1. S8O (Cmc21): r²SCAN+D4 magnetization M 0.00 μB per atom
2. Na2AgCl3 (#139): r2SCAN magnetization M 0.00 μB per atom
3. Na3Cu2Fe2O8 (#6): r²SCAN+U (remark: the magnetic order is undecided) magnetization M 0.20 μB per atom
4. Gd-123 (Ba2GdCu3O7): r2SCAN magnetization M 0.00 μB per atom
5. LiInP2Se6 (#5): vdW-DF-cx magnetization M 0.00 μB per atom
6. Li3N (#221): r2SCAN magnetization M 0.00 μB per atom
7. HgMn2O4 (#141): r²SCAN+U magnetization M 0.00 μB per atom
8. Mg5TeO6(TeO3)2 (#1): r²SCAN+rVV10 magnetization M 0.00 μB per atom
9. CaMg2N2 (#164): HSE06 magnetization M 0.00 μB per atom
10. TaW2GeC (#63): r2SCAN magnetization M 0.00 μB per atom
11. LiWN2 (#160): r2SCAN (remark: the magnetic order is undecided) magnetization M 0.12 μB per atom
12. LiCa (#221): PBE magnetization M 0.00 μB per atom
13. Y2CdSe4 (#10): HSEsol magnetization M 0.00 μB per atom
14. Cr2GeAs (#4): PBE magnetization M 0.66 μB per atom
15. Lu4Hf3N4S6 (#6): HSE06 magnetization M 0.00 μB per atom
16. Sr(IO3)2 (R-3): HSE06+D3 magnetization M 0.00 μB per atom